Formula & Symmetry & System & Theory & Remark & Result & expt. \\
\hline
TiGaSb & Fdd2 & - & GGA-PBEsol & - & V/N 18.0 Å3/atom & - \\
ordered ScAl$_{2.5}$In$_{0.5}$O$_{6}$ & R3 & - & GGA-PBE & doubtful: it includes the strain energy of another functional's geometry & heat of formation -2.88 eV per atom & - \\
Hf$_{3}$Zr$_{4}$N$_{7}$ & P$\bar{1}$ & - & r2SCAN+D3(BJ)-ATM & - & N(E) within ~0.4 eV of E$_{F}$ 0.311 states/eV per atom & - \\
NaCl-type hafnium monocarbide (0 0 1) & - & 11.6 Å film & LDA & - & vacuum work function 4.50 eV & HfC (Fm-3m): work function = 4 eV \\
YCuZn$_{2}$ & Fm$\bar{3}$m & - & rSCAN & doubtful: the cell and its end members may not have kept one structure & mixing energy relative to YZn and CuZn in the Pm$\bar{3}$m structure 27.30 meV per atom & - \\
CuAlCr$_{4}$S$_{8}$ & F$\bar{4}$3m & neutral missing S atom ($\mathrm{v_{S}}$) (next to 1 Al and 3 Cr), 28-atom cell & LDA+U & - & total spin moment m$_{s}$ of the cell 24 μ_B; maximum atom-resolved spin moment 3.230 μ_B & - \\
zinc-blende SiGe & F-43m & - & MS2 & - & V/N 21.4 Å3/atom & - \\
ordered Mg$_{0.25}$Cd$_{0.25}$Zn$_{0.5}$S & R3m & - & GGA-PBE & - & heat of formation -0.89 eV per atom & - \\
Ru$_{5}$Si$_{3}$ (1 0 0) & Pbam & 5.2 Å film & BLYP & doubtful: it includes the strain energy of another functional's geometry & surface formation energy 1.77 J/m2 & - \\
silver diphosphide (AgP$_{2}$) & P2$_{1}$/c & (1 0 0) face, 11.3 Å film & PBE+D3 & - & calculated smallest direct gap 1.061 eV & - \\
Heusler VCo$_{2}$Sn & - & Sn-site Pb ($\mathrm{Pb_{Sn}}$), 1 in 8 & GGA-PBE & - & unit-cell edge length a 6.034 Å; average of the 8 shortest interatomic distances from the doping site 2.664 Å; change in average atomic volume 0.685 % & - \\
Ag$_{3}$Cu$_{3}$AlSn & Pm & - & r²SCAN & - & N(E) within ~0.4 eV of E$_{F}$ 0.268 states/eV per atom & - \\
Na2In3Sn3 & Pmmm & - & PET-OMat-S (machine-learned potential) & - & arithmetic mean of the Voigt and Reuss shear moduli 13.97 GPa; VRH-averaged elastic modulus E 36.65 GPa; Γ-point frequency of the computational cell's topmost phonon branch 163.6 cm⁻¹ & - \\
Sr$_{2}$CuO$_{4}$ & I4/mmm & - & PBE+D3(BJ) & - & V/N 13.2 Å3/atom & - \\
CdZn$_{5}$S$_{3}$Se$_{3}$ & P3m1 & Zn-site Ga ($\mathrm{Ga_{Zn}}$) (site 5 of 5), 5% Ga & r²SCAN & - & unit-cell edge length a 3.959 Å; c 19.65 Å; average of the 4 shortest interatomic distances from the doping site 2.490 Å; change in average atomic volume 0.975 % & - \\
AlScGaN$_{3}$ & I4mm & - & TPSS & - & calculated E$_{g}$ 0.84 eV & - \\
theta-TaN & P-6m2 & (11-20) surface, 7.4 Å film & r2SCAN+SOC & doubtful: it includes the strain energy of another functional's geometry & surface formation energy 3.43 J/m2 & - \\
MgPb3O4 & P4mm & neutral O vacancy (2-fold site), 32-atom cell & rev-vdW-DF2 & - & mean outward NN displacement Δr around the defect 0.070 Å; maximum displacement of a host atom from its unrelaxed position 0.083 Å & - \\
InGaAl2N4 & Pm & neutral Al-on-In antisite, 32-atom cell, from the pure elements & MACE-MPA-0 (machine-learned potential) & - & defect formation energy -3.52 eV & - \\
HfPtSe$_{4}$ & P$\bar{3}$m1 & Pt-site Sn ($\mathrm{Sn_{Pt}}$), 1 in 4 & r2SCAN+rVV10 & doubtful: it includes the strain energy of another functional's geometry & substitution energy E$_{sub}$ -0.14 eV & - \\
CdI2-type hafnium disulphide & - & S-site P ($\mathrm{P_{S}}$), 1 in 18 & PBE+D3(BJ) & - & unit-cell edge length a 3.609 Å; c 5.662 Å; average of the 3 shortest interatomic distances from the doping site 2.563 Å; change in average atomic volume -1.591 % & - \\
3R-MoSSe & - & ultrathin sheet, 1 layer & PET-OMAD-S+D3(BJ) (machine-learned potential) & - & heat of formation -0.73 eV per atom & - \\
Bi$_{2}$Te$_{2}$S & R$\bar{3}$m & ultrathin sheet, 1 layer & r2SCAN+rVV10 & - & IP 5.63 eV & - \\
CV$_{2}$ & - & (10$\bar{1}$0) thin film, about 10 Å thick, with Ta for the outermost V & GGA-PBEsol & - & N(E) within ~0.2 eV of E$_{F}$ 0.742 states/eV per atom; degree of spin polarisation around E$_{F}$ -4.70 %; maximum atom-resolved spin moment 0.054 μ_B & - \\
ordered Al$_{0.75}$In$_{0.25}$ (1 0 0) & I4/mmm & 4.2 Å film & GGA-PBEsol & - & vacuum work function 4.39 eV & - \\
ordered Sc$_{0.5}$Al$_{0.5}$N (1 1 0) & P4/mmm & 6.4 Å film & HSEsol & - & calculated smallest direct gap 2.345 eV & - \\
AgCuAs2S2 & Pmn21, no. 31 & - & LDA & - & calculated E$_{g}$ 0.00 eV & - \\
IrCo$_{2}$Ni$_{3}$Al$_{6}$ & I4/mmm & neutral missing Al atom ($\mathrm{v_{Al}}$) (14-fold site), 24-atom cell & RPBE & doubtful & total spin moment m$_{s}$ of the cell 2.716 μ_B; maximum atom-resolved spin moment 0.639 μ_B & - \\
SnGe$_{2}$N$_{4}$ & P2$_{1}$/m & - & LDA & - & V/N 13.2 Å3/atom & - \\
Ta$_{4}$CoNi & I422 & - & GGA-PBE & - & N(E) within ~0.4 eV of E$_{F}$ 0.917 states/eV per atom; mixing energy relative to Ta$_{2}$Co and Ta$_{2}$Ni in the I4/mcm structure -3.664 meV per atom & - \\
diamond cubic Si & Fd-3m & - & GGA-PBE & - & calculated largest gap near E$_{F}$ 0.562 eV; calculated HOMO-LUMO gap 0.562 eV & band gap = 1.14 eV (diamond) \\
ordered MoTe$_{0.5}$S$_{1.5}$ & - & ultrathin sheet & RPBE & - & m$_{h}$* (harmonic average over directions) 0.694 m0 & - \\